Simulation summary

1. Si at the [11̄0] Σ19 (116) symmetric tilt grain boundary in bcc Mo, solute at the most compressed Mo site of the GB, 1 atom per 0.61 nm²: r2SCAN (remark: this method missed its lab check) segregation energy from a substitutional site in bulk Mo (negative if bound) -1.62 eV